Simulation summary

We ran LDA on MoHfCN in P-3m1, #164 (4:4 superlattice) (remark: doubtful: it includes the strain energy of another functional's geometry) and found that its E_form is -0.66 eV/atom.

We ran PBE+D3(BJ) on TiSnS2Te2 in P3m1 and found that its E_form is -0.63 eV/atom.

We ran PET-OMat-S (machine-learned potential) on Sn2PdNiCu2Ag2 in Pm, #6 (3:3 superlattice) and found that its E_form is -0.06 eV/atom.

We ran GGA-PBE on BaSrZn2N2F2 in P4mm (1 + 1 superlattice) and found that its E_form is -1.48 eV/atom.